{"compound": "ordered Rb₀.₅K₀.₅CdAs(112̄0)", "space_group": "P3̄m1", "system": "6.8 Å thick film", "method": "HSE06 hybrid DFT", "electron affinity [eV]": 3.21}
{"compound": "ordered Mg₀.₂Hg₀.₄Zn₀.₄Te(112̄0)", "space_group": "R3m", "system": "6.7 Å thick film", "method": "r2SCAN meta-GGA", "electron affinity [eV]": 3.74}